Simulation summary

| Crystal | Case | Theory | Remark | Result |
|---|---|---|---|---|
| bare ruthenium(0001) | reaction [C11H26NSi]* + Hf(NMe2)4 → NMe2* + [C11H26NSi]Hf(NMe2)3* (Hf(NMe2)4 = tetrakis(dimethylamido)hafnium) at a full inhibitor layer of (dimethylamino)dimethyl(octyl)silane (bound by SiMe2(nOct)(NMe2) → SiC12H28N* + ½ H2; 1.9 per nm²), less one molecule per cell,, 1.57 nm² supercell, gas pressure 10 Pa | transition-state theory on optB88-vdW//r2SCAN+rVV10 | not checked against measurements; from a constrained structure, not a true saddle; the final products' energy is unknown; the reference layer relaxed to a lower form; with estimated vibrations | log₁₀ of the net reaction rate per surface site (s⁻¹) at 150 °C, side reactions ignored -23.4; log₁₀ of the net reaction rate per surface site (s⁻¹) at 250 °C, side reactions ignored -20.2; log₁₀ of the net reaction rate per surface site (s⁻¹) at 350 °C, side reactions ignored -18.0 |
| amorphous HfO2 with 6.7×10¹⁴ OH/cm² | reaction O-H* + Si2H6 → O-SiH2(SiH3)* + H2, 1.19 nm² supercell, gas pressure 10 Pa | transition-state theory on HSE06-D3(BJ)//r2SCAN+rVV10 | r2SCAN+rVV10 missed its lab check on sticking probabilities; one patch of a glass that a learned potential made | log₁₀ of the net reaction rate per surface site (s⁻¹) at 150 °C, side reactions ignored -0.1; log₁₀ of the net reaction rate per surface site (s⁻¹) at 250 °C, side reactions ignored -0.1; log₁₀ of the net reaction rate per surface site (s⁻¹) at 350 °C, side reactions ignored -0.1; log₁₀ of the net reaction rate per surface site (s⁻¹) at 450 °C, side reactions ignored -0.1 |
| bare W(110) | reaction C2H5S* → C2H5* + S* at a full inhibitor layer of diethyl disulfide (bound by Et2S2 → 2 C2H5S*; 2.7 per nm²), 1.48 nm² cell | transition-state theory on r2SCAN+rVV10 | this method missed its lab check on layers' densities and losses; the loss may only thin the layer; the product can fall back, so it assumes a further step that takes 1 s; the products may lie far above their lowest places; with estimated vibrations | log₁₀ of the net reaction rate per surface site (s⁻¹) at 150 °C, side reactions ignored 10.1; log₁₀ of the net reaction rate per surface site (s⁻¹) at 250 °C, side reactions ignored 8.2; log₁₀ of the net reaction rate per surface site (s⁻¹) at 350 °C, side reactions ignored 6.9; log₁₀ of the net reaction rate per surface site (s⁻¹) at 450 °C, side reactions ignored 5.9 |
| amorphous SiO2 with 4.1×10¹⁴ OH/cm² | reaction O-H* + Ru(acac)3 → O-Ru(acac)2* + Hacac (Ru(acac)3 = tris(acetylacetonato)ruthenium) at a full inhibitor layer of acetic acid (bound by AcOH + OH* → C2H3O2* + H2O; 3.4 per nm²), less one molecule per cell,, 1.45 nm² supercell, gas pressure 10 Pa | transition-state theory on r2SCAN+rVV10 | not checked against measurements; crowded by its periodic images; from a constrained structure, not a true saddle; one patch of a glass that a learned potential made; the slab has a lower form; the top may be a constrained point on the way into the layer; with estimated vibrations | log₁₀ of the net reaction rate per surface site (s⁻¹) at 150 °C, side reactions ignored -11.2; log₁₀ of the net reaction rate per surface site (s⁻¹) at 250 °C, side reactions ignored -10.0; log₁₀ of the net reaction rate per surface site (s⁻¹) at 350 °C, side reactions ignored -9.2 |
| bare Cu(110) | reaction [C6H6N]* + HfCl4 → Cl* + [C6H6N]HfCl3* at a full inhibitor layer of aniline (bound by aniline → C6H6N* + ½ H2; 3.7 per nm²), 1.08 nm² cell, gas at 10 Pa | transition-state theory on r2SCAN+rVV10 | not checked against measurements; the product can fall back, so it assumes a further step that takes 1 s; the top may be a constrained point on the way into the layer; with estimated vibrations | log₁₀ of the net reaction rate per surface site (s⁻¹) at 150 °C, side reactions ignored -8.8; log₁₀ of the net reaction rate per surface site (s⁻¹) at 250 °C, side reactions ignored -9.5; log₁₀ of the net reaction rate per surface site (s⁻¹) at 350 °C, side reactions ignored -9.9 |
| bare TiN(100) | reaction [C3H4F3S]* + Ru(tmm)(CO)3 → [C3H4F3S]Ru(tmm)(CO)2* + CO (Ru(tmm)(CO)3 = tricarbonyl(trimethylenemethane)ruthenium) at a full inhibitor layer of CF3C2H4SH (bound by CF3C2H4SH → C3H4SF3* + ½ H2; 5.6 per nm²), less one molecule per cell,, 1.78 nm² cell, gas at 10 Pa | transition-state theory on rev-vdW-DF2//r2SCAN+rVV10 | not checked against measurements; from a constrained structure, not a true saddle; its electronic state is in doubt; the final products' energy is unknown; with estimated vibrations | log₁₀ of the net reaction rate per surface site (s⁻¹) at 150 °C, side reactions ignored -54.0; log₁₀ of the net reaction rate per surface site (s⁻¹) at 250 °C, side reactions ignored -44.2; log₁₀ of the net reaction rate per surface site (s⁻¹) at 350 °C, side reactions ignored -37.4 |